DFT results

Within r2SCAN meta-GGA, Ti2Co3Cu3 (space group Fmmm) is found to have a density of states within about 0.4 eV of the Fermi energy of 0.475 states/eV per atom.

A two-dimensional structure of Sc2S2BrI (space group Pmm2) (2L) was studied in HSEsol, where its calculated direct band gap equals 2.734 eV.

A niobium dopant on a titanium site (site 2 of 4) in Ti4Cu3Al (space group P4mm) (substitution level 1/16) was studied in r2SCAN meta-GGA, where its a equals 2.998 Å, its length of lattice vector c equals 13.13 Å, its doped-site bond distance d_avg, averaged over the 14 nearest neighbours equals 2.915 Å and its per-atom volume change ΔV/V_0 equals 0.323 %.

Within DFT (PBEsol), the (10-10) surface of FrMnBr3 (space group P63/mmc) (13.2 Å film) (remark: not the ground state) is found to have a conduction band minimum below the vacuum level of 3.39 eV.

A nickel dopant on a ruthenium site in MgSc3Ru2 (space group P4/mmm) (substitution level 1/8) was studied in r2SCAN meta-GGA, where its a equals 3.230 Å, its length of lattice vector c equals 10.82 Å, its doped-site bond distance d_avg, averaged over the 8 nearest neighbours equals 2.765 Å and its per-atom volume change ΔV/V_0 equals -0.366 %.

The (100) surface of BeCN2 (space group I-4m2) (14.8 Å film) was studied in HSE06 hybrid DFT, where its calculated band-gap energy equals 5.20 eV.

Within HSE06 hybrid DFT, a neutral C-on-N antisite in Ta2CN (space group P-6m2) (32-atom cell) is found to have a density of states within about 0.4 eV of the Fermi energy of 0.445 states/eV per atom.

Mg6GaAl (space group P4/mmm) was studied in r2SCAN meta-GGA, where its a equals 4.336 Å and its length of lattice vector c equals 8.674 Å.

A gallium dopant on an aluminum site in Sc3CoAl3Sn2 (space group P31m) (substitution level 1/9) was studied in rev-vdW-DF2, where its density of states within about 0.4 eV of the Fermi energy equals 0.461 states/eV per atom.

A (1 0 0) slab of WFePt2 (space group I4/mmm) (film thickness 7.5 Å) was studied in MACE-MPA-0 (machine-learned potential), where its E_surf equals 2.27 J m⁻².

Within HSE06+D3(BJ), neutral hydrogen at an interstitial site in AlBr4 (space group P-1) (30 atoms per supercell) (remark: doubtful: differences from other cells or methods may come from unequal k-meshes, smearings or other settings) is found to have a maximum local spin moment of 0.368 μ_B.

Within HSE06 hybrid DFT, neutral lithium at an interstitial site in Ga3AlN2As2 (space group Pm) (32 atoms per supercell) is found to have a density of states within about 0.4 eV of the Fermi energy of 0.087 states/eV per atom.

Within r2SCAN meta-GGA, a (10-10) slab of IrNi5 (space group P-62m) (film thickness 3.8 Å) (remark: doubtful: it includes the strain energy of another functional's geometry) is found to have an E_surf of 2.25 J m⁻².

Within r2SCAN meta-GGA, a (1 0 0) slab of Ba3Rh (space group Cmcm) (film thickness 10.6 Å) is found to have an E_surf of 0.51 J m⁻².

A (10-10) slab of BaRh2Sn (space group P6_3/mmc) (film thickness 11.8 Å) was studied in r2SCAN meta-GGA, where its work function equals 3.08 eV.

Pt substituting for Ir (11-fold site) in Zr2Ir3In2 (space group R-3m) (8.33% Pt) was studied in MVS, where its density of states within about 0.4 eV of the Fermi energy equals 0.274 states/eV per atom.

Within r2SCAN+rVV10+SOC, a (1 0 0) slab of W5Mo4 (space group C2/m) (film thickness 18.9 Å) (remark: doubtful: it includes the strain energy of another functional's geometry) is found to have an E_surf of 4.47 J m⁻².

Within HSE06 hybrid DFT, a neutral Pd vacancy in a sheet of PdGeSe4 (36-atom cell) is found to have a calculated largest gap near E_F of 0.652 eV and a calculated E_LUMO − E_HOMO of 0.000 eV.

Within DFT (PBEsol), a (10-10) slab of MoPd2Au2 (space group P-3m1) (film thickness 7.2 Å) is found to have a work function of 4.98 eV.

A (1 1 0) slab of TaMo10 (space group C2/m) (film thickness 8.3 Å) was studied in rev-vdW-DF2, where its density of states within about 0.2 eV of the Fermi energy equals 0.903 states/eV per atom.

HfRh4Zn2Ga (space group P4/mmm) was studied in DFT (PBEsol), where its density of states within about 0.4 eV of the Fermi energy equals 0.242 states/eV per atom.

Li substituting for Hg in HgZn2S3 (space group P21) (1 in 4) was studied in r2SCAN meta-GGA, where its substitution energy equals -1.27 eV.

Within HSEsol, a mercury dopant on an indium site in CoPdAu2In (space group P3m1) (substitution level 1/6) is found to have a density of states within about 0.4 eV of the Fermi energy of 0.360 states/eV per atom, a total spin magnetic moment of the cell of 0.050 μ_B and a maximum local spin moment of 2.174 μ_B.

A (1 0 0) slab of Ta4W3Mo4 (space group C2/m) (film thickness 14.3 Å) was studied in r2SCAN meta-GGA, where its average nearest-neighbour interatomic distance equals 2.689 Å, its extent of the slab's atomic coordinates along the surface normal equals 12.72 Å and its min. internuclear distance equals 2.607 Å.

Pt8GaCu7 (space group C2/m) (middle pair) was studied in PET-OMAD-S (machine-learned potential) (remark: doubtful: the cell, or its vacuum, may be too small for this result), where its pair interaction energy E_int (negative values indicate attraction) equals 0.021 eV.

Within HSE06 hybrid DFT, CdAl4SbP3Se (space group Pm) is found to have a mean interatomic distance between phosphorus and its 4 nearest neighbouring atoms of 2.412 Å.

A (0 1 0) slab of IrPdSi2 (space group Pmc2_1) (film thickness 18.2 Å) was studied in HSE06 hybrid DFT, where its density of states within about 0.2 eV of the Fermi energy equals 0.156 states/eV per atom.

Within SevenNet-0 (machine-learned potential), a neutral Cr-on-Mo antisite (site 2 of 2) in Mo2CrRuN4 (space group P3m1) (32-atom cell, from the pure elements) is found to have a formation energy of -0.65 eV.

Within BEEF-vdW, the (10-10) surface of Sr2MgNiIn6 (space group P-3m1) (6.0 Å film) (remark: doubtful) is found to have a density of states within about 0.2 eV of the Fermi energy of 0.668 states/eV per atom.

Within DFT (PBEsol), a (0001) slab of GdCd3 (space group P6_3/mmc) (film thickness 4.9 Å) is found to have an E_surf of 0.91 J m⁻².

Within HSE06 hybrid DFT, a neutral Al vacancy (site 1 of 3) in Hf2CoAl8 (space group P4/mmm) (33-atom cell, from the pure elements) (remark: doubtful: it includes the strain energy of another functional's geometry) is found to have a formation energy of 1.26 eV.

Within DFT-LDA, neutral sulfur on the tin site (next to 6 S) in ZrSnS3Se (space group C2/m) (24 atoms per supercell) is found to have a calculated E_LUMO − E_HOMO of 0.043 eV.